Computed values

formula & space group & case & theory & remark & result \\
\hline
α-cristobalite SiO$_{2}$(101) surface with 4.9 single silanol groups per nm² & - & band of the Si-O stretch of OH bonded to Si (mixed with the motion of the slab's own bonds; bend of OH bonded to Si; 3 modes per cell) at the reacting site after the step Hf-O-H* + HfCl4 → Hf-O-HfCl3* + HCl (earlier: HfCl4 binds at O-H and loses Cl as HCl, then H2O replaces the grafted group's Cl with OH, releasing HCl (three times)), 1.6 nm² surface cell & r²SCAN+rVV10 & such values missed their lab check in r2SCAN+rVV10; the product may have lower forms & mean harmonic wavenumber weighted by IR intensity 963 cm-1; harmonic vibrational frequency upon H-to-D isotopic substitution 939 cm-1 \\
SiH$_{3}$I* on Si-terminated C54-TiSi$_{2}$(111) & - & - & optB88-vdW//rev-vdW-DF2 & the same calculation in rev-vdW-DF2 missed its lab check on binding energies; a pose with a barely broken bond is lower; some starts fell apart, so it may be short-lived & harmonic Gibbs free energy of adsorption at 10 Pa and 200 °C 0.69 eV; harmonic Gibbs free energy of adsorption at 10 Pa and 300 °C 0.92 eV; harmonic Gibbs free energy of adsorption at 10 Pa and 400 °C 1.14 eV \\
bixbyite In$_{2}$O$_{3}$ & Ia$\bar{3}$ & interstitial O (O$_\text{i}$), C1 geometry, q = +1 & HSE06 at r²SCAN's lattice & - & bond length r(O–O) in the defect center 1.311 angstrom \\
the reaction SiH2Br2* → SiHBr2* + H* on Si-terminated hexagonal MoSi2(10-11) & - & - & harmonic transition-state theory on rev-vdW-DF2 & this method missed its lab check on barriers; the saddle is mainly another motion than the bond's breaking; further bonds break past the saddle & log₁₀ of the forward rate constant k$_{f}$ (s⁻¹) at 200 °C 9.9; log₁₀ of the forward rate constant k$_{f}$ (s⁻¹) at 300 °C 10.3; log₁₀ of the forward rate constant k$_{f}$ (s⁻¹) at 400 °C 10.5; log10 of the probability of reaction per surface impingement from the gas at 300 °C -2.1 \\
As$_{2}$Se$_{3}$ & C2/m & W at an interstitial site (W$_\text{i}$) & hybrid DFT (HSE06) & a lower state may be missing; spin-orbit coupling matters here, and is left out; less sure for a partly filled d or f shell; this method missed its lab check & (4+/2+) thermodynamic transition level above the valence band edge 0.52 eV; (4+/2+) thermodynamic transition level below the conduction band edge 0.50 eV; (2+/0) thermodynamic transition level above the valence band edge 0.61 eV; (2+/0) thermodynamic transition level below the conduction band edge 0.41 eV \\
Mo(cyclo[CCHCHCHCH])Cp adsorbed on Si-terminated Mo5Si3(110) & - & - & rev-vdW-DF2 & - & smallest bond length between Mo of the adsorbate and Si of the surface 2.56 angstrom; minimum Mo-Mo bond length between adsorbate and surface 3.27 angstrom; smallest bond length between C of the adsorbate and Mo of the surface 2.25 angstrom; length of the longest Mo-C bond within the adsorbed species 2.43 angstrom; longest C-C bond length in the adsorbate 1.47 angstrom \\
tetragonal (P42/nmc) ZrO2 with Y on 6.25% of the cation sites and Nb on 6.25% of the cation sites & - & clamped to the polar phase's (001) plane at -2% biaxial strain, in its own lowest orientation, one quasi-random Zr28Y2Nb2O64 cell & DFT-PBEsol & not checked against measurements & direction-averaged optical permittivity 5.59 \\
clean monoclinic ZrO$_{2}$($\bar{1}$11) slab & - & surface Zr atom (bonded to 6 O, and to N of the adsorbate; 1.2 Å below the adsorbate-free surface's top heavy atom) beside reacted trisilylamine (split into SiH3 (on O) and H6NSi2 (on Zr)), coverage 0.75 × 10¹⁴ cm⁻² & r²SCAN ΔSCF on r²SCAN+rVV10 geometries & its lab check passed, but had no case like this; other products may be lower; less sure for a transition metal in a compound & Zr 3d5/2 binding energy shift relative to the substrate peak -0.27 eV; ΔBE_initial(Zr 3d5/2) vs. substrate peak -0.28 eV; ΔBE_final(Zr 3d5/2) vs. substrate peak 0.01 eV \\
surface reaction OH(ads) → H(ads) + O(ads) on Si-terminated TaSi$_{2}$(10$\bar{1}$2) & - & - & harmonic transition-state theory on optB88-vdW//rev-vdW-DF2 & the same calculation in rev-vdW-DF2 missed its lab check on barriers & log₁₀ of the forward rate constant k$_{f}$ (s⁻¹) at 200 °C 6.4; log₁₀ of the forward rate constant k$_{f}$ (s⁻¹) at 300 °C 7.5; log₁₀ of the forward rate constant k$_{f}$ (s⁻¹) at 400 °C 8.4 \\
gaseous AlMe2(NMe2)⁻ & - & doublet, anion of: (dimethylamido)dimethylaluminium & ωB97X-D3(BJ) & the ion is at best metastable & Al–C distance (center to ligand) 2.004 angstrom; Al–N separation 1.855 angstrom; angle between two Al–C bonds 113 °; angle subtended at Al by C and N 110 ° \\
Rh(acac)(CO)$_{2}$/Rh(111) & - & acac: acetylacetonate & RPBE//rev-vdW-DF2 & the same calculation in rev-vdW-DF2 missed its lab check & surface binding energy of the adsorbate, E$_{b}$ (negative if bound) -0.67 eV; formation energy ΔE$_{f}$ with respect to solid rhodium and gaseous CH$_{4}$, H$_{2}$O and H$_{2}$ 9.73 eV \\
surface reaction cyclo[C(CH$_{2}$CH$_{3}$)(SiH$_{2}$)CHCHCHCH](ads) → EtCp(ads) + SiH$_{2}$(ads) on Si-terminated IrSi(011) (b < a < c setting) & - & - & r²SCAN+rVV10//rev-vdW-DF2 & not checked against measurements & reaction energy for separately adsorbed reactants and products 0.06 eV \\
InAs & F-43m & O on As's site at the intrinsic stacking fault on (111), charge +1, relative to its site in the bulk on the polar fault's lower-energy side & HSE06 on r²SCAN geometries (VASP) & not checked against measurements; uncertain by about 0.005 eV from the potential step across the fault & site energy E$_{site}$ in hexagonal (ABA) stacking at a distance of 0.4 Å from the central plane of the fault in the anion-face direction -0.011 eV; E$_{site}$ at d = 3.1 Å from the fault center (cation-face side, hexagonal layer) -0.025 eV \\
PH$_{3}$ on hydroxylated rutile SnO$_{2}$(110) (4.7 terminal OH, 4.7 bridging OH per nm²) & - & associative (non-dissociative) adsorption at 0.78 nm⁻² & HSE06-D3//r²SCAN+rVV10 & not checked against measurements; depends on the slab's thickness & adsorption energy, negative when adsorption is favourable -0.37 eV \\
gas-phase ion-pair formation e⁻ + MgH(OiPr) → Mg(OiPr)⁺ (rearranged) + H⁻ + e⁻ & - & - & B2GP-PLYP-D3(BJ)//ωB97X-D3(BJ) & not checked against measurements & thermochemical threshold at 0 K 9.51 eV \\
the reaction RuF5* → RuF4* + F* on Ru/Si-terminated CsCl-type RuSi(110) & - & - & optB88-vdW//rev-vdW-DF2 & this method puts whole depositions too far uphill & reaction energy for separately adsorbed reactants and products -0.79 eV \\